Formula & Symmetry & Method & Average distance between Al and its 6 nearest neighbours [Å] \\
\hline
Sc$_2$Al$_2$SiO$_8$ & C2/m & GGA-PBEsol & 1.934 \\